Simulation summary

1. InGaZnO₄ (P2/m), N_O–V_Zn center, Ga and Zn ordered in rows, charge -2, spin 1/2, on the O site with 2 Ga and 2 Zn at a mean 2.03 Å, about Cs symmetry, nucleus: Zn with 1 N at 1.95 Å and 4 O at 2.00 to 2.15 Å, 1.95 Å from the atom with the most spin: r2SCAN on HSE06 geometries (remark: the isotropic part lacks core polarization) ⁶⁷Zn Fermi contact parameter a -32.9 MHz, axial hyperfine parameter b(⁶⁷Zn) (where A∥ = a + 2b) -1.51 MHz
2. zincite (ZnO), Cu_Zn defect, charge 0, spin 1/2, about Cs symmetry, nucleus: Zn with 4 O at 1.96 to 1.99 Å, 3.17 Å from the atom with the most spin, mean of 2 alike: DD-PBE0 on HSE06 geometries (remark: its structure isn't quite that of the measured centre; the isotropic part lacks core polarization) ⁶⁷Zn Fermi contact parameter a -1.53 MHz, axial hyperfine parameter b(⁶⁷Zn) (where A∥ = a + 2b) -0.27 MHz